First-principles data

Calculations on fluorine substituting for oxygen neighboring germanium substituting for silicon in α-quartz SiO$_2$ (P3$_2$21, No. 154) (charge 0, spin 1/2, about C1 symmetry, nucleus: Si with 4 O at 1.60 to 1.61 Å, 3.17 Å from the atom with the most spin) with PBEsol on HSE06 geometries (remark: the isotropic part lacks core polarization) yield a ²⁹Si isotropic hyperfine coupling constant of -8.72 MHz and a ²⁹Si anisotropic hyperfine parameter b (with A∥ = a + 2b) of -1.40 MHz.
With ωB97M(2)//PBE0-D3(BJ), we obtain for the gas-phase reaction SiMe(OH)3 → Si(OH)3 + Me a BDE at 298 K of 411.8 kJ mol⁻¹.
With PBE0-D3(BJ)//ωB97X-D3(BJ), we obtain for the dissociative attachment process e + NbCl$_5$ → Cl⁻ + NbCl$_4$ in the gas phase (remark: not checked against measurements) a thermodynamic threshold (T = 0 K) of -0.63 eV.
With ωB97X-D3(BJ), we obtain for the transition state of the gas-phase silylation Ru(Me-amd)2(CO)2 + SiH4 → Ru(Me-amd)(SiH3)(CO)2 + HMe-amd (singlet path; HMe-amd: N,N'-dimethylacetamidine, Me-amd: N,N'-dimethylacetamidinate) an interatomic distance R(Ru-N) of the cleaving bond of 2.11 Å, a Mayer bond index of the breaking Ru···N bond of 0.56, an interatomic distance R(H-Si) of the cleaving bond of 1.66 Å, a Mayer bond index of the breaking H···Si bond of 0.42, a r(Ru–Si) for the bond being formed of 2.49 Å and a Mayer bond index for the forming Ru-Si bond of 0.63.
Calculations on gaseous C20H28N8Si (SMILES Cc1cc(C)n([Si](n2nc(C)cc2C)(n2nc(C)cc2C)n2nc(C)cc2C)n1) (from the crystal with space group P-1, 4 formula units per primitive cell) with rev-vdW-DF2 yield a magnitude of the molecular dipole of 0.02 D and an average silicon–nitrogen bond length of 1.741 Å.
With r2SCAN+rVV10, we obtain for an unsupported w-AlN(10-10) film (P6_3mc, 7 cation layers) (before adsorption) (remark: not checked against measurements) an effective coordination number (ECoN) of cation layer 1, counted from the surface (average of the two surfaces) of 3.4, an effective coordination number (ECoN) of cation layer 2, counted from the surface (average of the two surfaces) of 4.0, an effective coordination number (ECoN) of cation layer 3, counted from the surface (average of the two surfaces) of 4.0 and an effective coordination number (ECoN) of cation layer 4, counted from the surface (average of the two surfaces) of 4.0.
With PBE0-D3(BJ)//ωB97X-D3(BJ), we obtain for the gas-phase dissociative ionization e⁻ + CoFCl → CoCl + F⁺ + 2 e⁻ (remark: not checked against measurements) a thermodynamic threshold (T = 0 K) of 22.45 eV.
Calculations on a free-standing (101) film of 4 cation layers cut from tetragonal (P42/nmc) ZrO2 (indexed on a 3.6 × 3.6 × 5.2 Å cell, bare) with r2SCAN+rVV10 (remark: not checked against measurements) yield an interlayer separation Δz between cation planes 1 and 2 (plane 1 at the surface, two-face average) of 2.904 Å and an interlayer separation Δz between cation planes 2 and 3 (plane 1 at the surface, two-face average) of 2.945 Å.
Calculations on a lone F ad-atom on W(110) with r2SCAN+rVV10 (remark: not checked against measurements) yield an adatom binding energy relative to the free atom (negative = bound) of -4.999 eV.
With PBEsol, we obtain for wurtzite Al0.75Sc0.25N with Y on 8.33% of the cation sites ((0001) film at +1% biaxial strain, one quasi-random Al32Sc12Y4N48 cell) (remark: the same calculation in r2SCAN+rVV10 missed its lab check) a thickness-mode electromechanical coupling coefficient kt² of 24.9 %.
With ωB97M-V//PBE0-D3(BJ), we obtain for the gas-phase reaction In(allyl)3 → In(allyl)2 + allyl (remark: not checked against measurements) a BDE at 298 K of 188.6 kJ mol⁻¹, a Δ$_r$G (298 K, 1 bar) of 135 kJ mol⁻¹, a Δ$_r$G (500 K, 1 bar) of 96 kJ mol⁻¹ and a Δ$_r$G (700 K, 1 bar) of 57 kJ mol⁻¹.
Calculations on w-Ga$_{0.75}$Sc$_{0.25}$N:Y with Y at 8.33% of cation sites (zero stress, one Ga$_{32}$Sc$_{12}$Y$_4$N$_{48}$ SQS supercell, best unconstrained minimum-energy path found for switching 48 f.u.) with PBEsol (remark: not checked against measurements) yield a transition-state energy for polarization switching, relative to the initial polar state of 71.8 meV per formula unit.